interstitial H near the interface of amorphous La2O3 on amorphous SiO2, 4.0 Å into the amorphous La2O3 from interface 1, bonded to 1 O at charge +2, bonded to 2 La at charge -1
functional: DFT-HSE06
remark: one site in one model; a metastable level; the glass itself may hold the carrier; the H stays a proton, with its electrons on the stack's own atoms; a charge may be bound only by the small cell; this method missed its lab check
transition level above valence band of amorphous La2O3 (+1/0): 4.12 eV
transition level below conduction band of amorphous La2O3 (+1/0): 0.60 eV
transition level above valence band of amorphous SiO2 (+1/0): 6.25 eV
transition level below conduction band of amorphous SiO2 (+1/0): 1.23 eV